crystal  case  functional  remark  result
Pt(CH3)3Cp adsorbed on Si-terminated PtSi(011) (axes b < a < c) precovered with 15.8 Si per nm²  lateral cell area: 1.58 nm²  RPBE//rev-vdW-DF2  the same calculation in rev-vdW-DF2 missed its lab check on clean surfaces; the search may have missed a lower arrangement of the layer  formation energy (against Pt(CH3)3Cp(g)) 0.40 eV
SiH3SiH2 on Ir(211) precovered with C5HF6O2 (hfac) at 1.6 per nm²  1.82 nm² cell, hfac: hexafluoroacetylacetonate  rev-vdW-DF2  this method missed its lab check on clean surfaces; a bond is so stretched that an adsorbate may be little more than its pieces  formation energy referenced to gas-phase SiH4 and H2 -2.22 eV